Simulation summary

With HSE06-D3//r2SCAN+rVV10, we obtain for HCl on a free-standing MoSe2 monolayer (associative (non-dissociative) adsorption at 0.66 nm⁻²) (remark: not checked against measurements) an Ead (negative values indicate attraction to the surface) of -0.24 eV.
With PBEsol on HSE06 geometries, we obtain for a Si dangling bond (backed by two Si and one O) (charge 0; spin moment 1 μB; 0.8 Å into the Si from the interface; nearest its centre are Si at 0.0 Å, O at 1.6 Å and Si at 2.3 Å) in a stack of SiO2/Si(001) stack (structure 3) (remark: atoms' shifts narrowly missed their lab check; one small model of the interface) a defect-induced initial-state O 1s CLS of a single atom at 3.7 Å from the centre of the defect of 0.02 eV, an average initial-state Si 2p BE shift due to the defect for the 3 atoms in the lower-valued of 2 groups 3.8 Å from its center of -0.02 eV, a defect-induced Si 2p core-level binding energy shift (initial-state approximation, mean of 2 atoms at 3.8 Å from the defect centre, higher-valued of 2 groups there) of 0.04 eV, a defect-induced initial-state O 1s CLS of a single atom at 3.8 Å from the centre of the defect of 0.02 eV, an initial-state ΔBE(Si 2p) due to the defect (avg. of 2 atoms, 3.9 Å from defect center) of 0.01 eV and a defect-induced initial-state O 1s CLS of a single atom at 3.9 Å from the centre of the defect of -0.04 eV.
With r2SCAN-D4//ωB97X-D3(BJ), we obtain for an intermediate of the gas-phase ligand exchange CuI + BH3 → CuH + BH2I (singlet, with both the old and the new bonds, off the path) (remark: not checked against measurements) a ΔH_298 with respect to the isolated reactants of -109.1 kJ mol⁻¹.
Calculations on the gas-phase reaction CrI → Cr + I with PBE0-D3(BJ) yield a reaction enthalpy for bond cleavage at 298 K of 249.7 kJ mol⁻¹ and a ΔrS(298 K, 1 bar) of 85 J/(mol K).
With GGA-PBEsol, we obtain for Pca2₁ Hf0.5Zr0.5O2 with 6.25% Gd on cation sites, compensated by vacancies on 1.56% of O sites (zero stress, single Hf15Zr15Gd2O63 SQS, single domain, axis 1 ∥ long axis, axis 3 ∥ P (fluorite reference)) (remark: not checked against measurements) a piezoelectric constant e33 of -1.40 C m⁻², a piezoelectric constant e31 of -1.29 C m⁻², a piezoelectric constant e32 of -1.54 C m⁻², a piezoelectric constant e15 of -0.20 C m⁻² and a piezoelectric constant e24 of 0.69 C m⁻².
Calculations on an O atom (bonded to 1 In and 2 Ga at 1.85 to 2.15 Å) in amorphous oxide with a metal composition of In:Ga:Zn = 2:1:1 (non-defective cell, melt-quench realization 5) with r2SCAN with semicore states (remark: such values missed their lab check; a learned potential made the glass) yield a ¹⁷O quadrupolar coupling constant C_Q of 6.11 MHz.
With r2SCAN meta-GGA, we obtain for a freestanding (11-20) thin film (t = 1.13 nm) of hexagonal MoP (molybdenum phosphide) [P-6m2] (7-atomic-layer-thick film) (remark: magnetic here, unlike the bulk, perhaps spuriously) a relaxed interlayer distance between layers 1 and 2 from the top of 1.572 Å, a relaxed interlayer distance between layers 2 and 3 from the top of 1.608 Å and a relaxed interlayer distance between layers 3 and 4 from the top of 1.628 Å.
With HSE06 hybrid DFT, we obtain for Be on the Pb site in orthorhombic perovskite lead zirconium oxide [Pbam] (site 4g, CN = 4 (O), d_avg = 2.50 Å) (remark: a charge may not be stable; a lower state may be missing; the host's gap is unsure) a (0/-2) defect level above the top of the valence band of 3.74 eV and a (0/-2) defect level below the bottom of the conduction band of 0.14 eV.
Calculations on an ordered monolayer of the thiol C2H6S (R-SH → RS* + H*, R = ethyl, H* on a surface anion) on bare anatase TiO2(101) slab (surface density 5.17 molecules per nm², 2 in each cell) with rev-vdW-DF2 (remark: this kind of calculation missed its lab check; protons moved, so the layer isn't quite the equation's product) yield a z_max(molecules) − z_max(uncoated surface), excluding H atoms of 4.1 Å.
With r2SCAN meta-GGA, we obtain for an In atom (bonded to 6 O; 3.99 Å from the defect) at an O vacancy holding one H (charge -1; as H on metal; the missing O was bonded to 3 In and 1 Zn; nearest metals Zn at 1.7 Å, In at 2.1 Å, In at 2.4 Å, In at 2.5 Å and In at 3.5 Å) in amorphous oxide with a metal composition of In:Ga:Zn = 3:1:2 (remark: such values missed their lab check, which had only other elements; a learned potential made the glass; it may ionize in a larger cell; metals trap two of the electrons, and in HSE06 such forms are almost never as stable as charge +1) a ¹¹⁵In quadrupole coupling C_Q (eQV_zz/h) of 59 MHz and a quadrupole asymmetry parameter η of 0.06.
Calculations on the reaction CH2CO* → CH2C* + O* on Mo(111) with RPBE//rev-vdW-DF2 (remark: not checked against measurements) yield a ΔE_rxn (species adsorbed separately) of -0.78 eV.
Calculations on gaseous Si(vinyl)F3⁺ (doublet, cation of: trifluoro(vinyl)silane) with ωB97X-D3(BJ) yield an E_ZPE of 1.364 eV.
Calculations on a freestanding (100)-oriented ZrO2 thin film 2 cation layers thick, cut from the ferroelectric orthorhombic Pca2_1 phase (polar axis: c, adsorbed H2O: 2 per face, cell area: 26 Å²) with r2SCAN+rVV10 (remark: not checked against measurements) yield an average metal–oxygen bond distance for surface O bonded to 2 cations of 2.01 Å, a mean net Bader charge of surface O coordinated to 2 metal atoms of -1.26 e, an average metal–oxygen bond distance for surface O bonded to 3 cations of 2.15 Å, a mean net Bader charge of surface O coordinated to 3 metal atoms of -1.35 e, an average metal–oxygen bond distance for surface O bonded to 4 cations of 2.19 Å and a mean net Bader charge of surface O coordinated to 4 metal atoms of -1.33 e.
Calculations on an O atom (bonded to 3 Ga; 2.94 Å from the defect) at interstitial H (charge +1; as a hydroxyl; nearest metals Ga at 2.4 Å, Zn at 2.4 Å, Ga at 2.6 Å, Ga at 3.1 Å and Ga at 3.2 Å) in amorphous Ga-Zn-O with Ga:Zn = 5:1 with r2SCAN meta-GGA (remark: not checked against measurements; a learned potential made the glass; without the cell's charged background, about 0.2 eV higher per unit of positive charge; with the core hole its sign may differ) yield an initial-state O 1s core-level shift (CLS) from the mean O binding energy in the defect-free film of 0.73 eV and a defect-induced initial-state shift in the O 1s binding energy of the same atom of 0.16 eV.
With r2SCAN + spin-orbit coupling, we obtain for orthorhombic YReB4 [Pbam] (geometry optimized at the r²SCAN level, axis convention c < a < b) a ballistic conductance per unit area across the (111) plane of 0.261 ×10¹⁵ S/m².
Calculations on TiO2 (anatase, 8 f.u.) with Ti partially replaced by 1 In and 1 Sb (space group P1, fully optimized lattice, most stable atomic arrangement found) with r2SCAN+rVV10 (remark: not checked against measurements) yield an average Ti bond length of 1.948 Å, a length of the shortest bond to any titanium atom of 1.868 Å, an ECN of Ti of 5.8, a maximum Ti displacement from the ideal position of 0.10 Å, an average In bond length of 2.115 Å and a length of the shortest bond to any indium atom of 2.069 Å.